Simulation summary

Formula, Space group, Case, experiment, Theory, Remark, Result
Cs2AlGaC4O12, "P-1, no. 2", +1% uniaxial strain along [100], -, RS-DDH, -, onset of strong absorption (10 per μm) 8.918 eV; reflectance at 589 nm 4.664 %; refractive index at 589 nm 1.551; extinction coefficient at 589 nm 0.000; refractive index at 193 nm 1.656; extinction coefficient at 193 nm 0.000
thallium vanadium fluoride (TlVF8), "Amm2, no. 38", on the lattice of TlNbF8, -, evGW0@r²SCAN, -, onset of strong absorption (10 per μm) 6.265 eV; reflectance at 589 nm 6.181 %; refractive index at 589 nm 1.662; extinction coefficient at 589 nm 0.000; refractive index at 193 nm 2.301; extinction coefficient at 193 nm 0.251
CaSnO3, P4/mbm, on the lattice of CaZrO3, -, mBJ, -, onset of strong absorption (10 per μm) 4.903 eV; reflectance at 589 nm 8.757 %; refractive index at 589 nm 1.841; extinction coefficient at 589 nm 0.000; refractive index at 193 nm 2.184; extinction coefficient at 193 nm 0.321
Cs4Pb2Cl4IBr3, Amm2, -, -, MGGAC, "doubtful: the k-mesh, or the interpolation on it, may be too coarse", onset of strong absorption (10 per μm) 3.353 eV
CuAu-ordered copper indium disulfide, -, -1% uniaxial strain along [110], "unstrained CuInS2 (chalcopyrite, I-42d): refractive index 2.6", rMS-RPBEl, -, onset of strong absorption (10 per μm) 1.707 eV; reflectance at 589 nm 25.13 %; refractive index at 589 nm 2.764; extinction coefficient at 589 nm 0.773; refractive index at 193 nm 1.898; extinction coefficient at 193 nm 1.689
calcium silver sulfide (CaAg2S2), "P-3m1, no. 164", at 20 GPa, -, r²SCAN+rVV10, -, onset of strong absorption (10 per μm) 3.487 eV; reflectance at 589 nm 24.50 %; refractive index at 589 nm 2.947; extinction coefficient at 589 nm 0.182; refractive index at 193 nm 2.070; extinction coefficient at 193 nm 1.798
Cs2AgSbF6, "Fm-3m, no. 225", -, -, HSE, -, onset of strong absorption (10 per μm) 4.358 eV; reflectance at 589 nm 6.127 %; refractive index at 589 nm 1.658; extinction coefficient at 589 nm 0.000; refractive index at 193 nm 1.137; extinction coefficient at 193 nm 0.411
high-temperature barium metasilicate, -, +1.2% biaxial strain in the (001) plane, unstrained BaSiO3 (P212121): refractive index 1.67, HSE, -, onset of strong absorption (10 per μm) 7.455 eV; reflectance at 589 nm 6.239 %; refractive index at 589 nm 1.666; extinction coefficient at 589 nm 0.000; refractive index at 193 nm 1.896; extinction coefficient at 193 nm 0.001
Ba2SnO2S2, "P2_1/m, no. 11", -, -, HSE, -, onset of strong absorption (10 per μm) 4.397 eV; reflectance at 589 nm 13.21 %; refractive index at 589 nm 2.142; extinction coefficient at 589 nm 0.000; refractive index at 193 nm 2.624; extinction coefficient at 193 nm 1.242
La2ScAlO6, I4/m, on the lattice of La2LuAlO6, -, r²SCAN, -, onset of strong absorption (10 per μm) 4.915 eV; reflectance at 589 nm 13.96 %; refractive index at 589 nm 2.193; extinction coefficient at 589 nm 0.000; refractive index at 193 nm 2.545; extinction coefficient at 193 nm 0.891
tin vanadium oxide (SnV2O6), "C2/c, no. 15", on the lattice of SnNb2O6, -, r²SCAN, -, onset of strong absorption (10 per μm) 1.637 eV; reflectance at 589 nm 26.39 %; refractive index at 589 nm 2.990; extinction coefficient at 589 nm 0.573; refractive index at 193 nm 1.974; extinction coefficient at 193 nm 1.608
tetragonal InTe, I4/mcm, +2.4% uniaxial strain along [001], -, r²SCAN, -, onset of strong absorption (10 per μm) 1.852 eV; reflectance at 589 nm 41.29 %; refractive index at 589 nm 4.494; extinction coefficient at 589 nm 0.661; refractive index at 193 nm 1.028; extinction coefficient at 193 nm 2.125
Bi2Se3 (dibismuth triselenide), "P2_1/m, no. 11", -, -, GGA-PBEsol, -, onset of strong absorption (10 per μm) 1.391 eV; reflectance at 589 nm 56.00 %; refractive index at 589 nm 6.090; extinction coefficient at 589 nm 2.257; refractive index at 193 nm 1.028; extinction coefficient at 193 nm 1.343
strontium magnesium chloride (Sr2MgCl6), "C2/m, no. 12", -, -, DD-r²SCANH, -, onset of strong absorption (10 per μm) 8.461 eV; reflectance at 589 nm 6.370 %; refractive index at 589 nm 1.675; extinction coefficient at 589 nm 0.000; refractive index at 193 nm 1.858; extinction coefficient at 193 nm 0.000
2H-tungsten(IV) telluride, "P6_3/mmc, no. 194", -, -, HSE, -, onset of strong absorption (10 per μm) 1.723 eV; reflectance at 589 nm 40.81 %; refractive index at 589 nm 4.349; extinction coefficient at 589 nm 0.883; refractive index at 193 nm 1.609; extinction coefficient at 193 nm 2.523
Bi2GeO5, "Cmc2_1, no. 36", -, -, HSE, -, onset of strong absorption (10 per μm) 5.071 eV; reflectance at 589 nm 13.92 %; refractive index at 589 nm 2.190; extinction coefficient at 589 nm 0.000; refractive index at 193 nm 2.586; extinction coefficient at 193 nm 1.451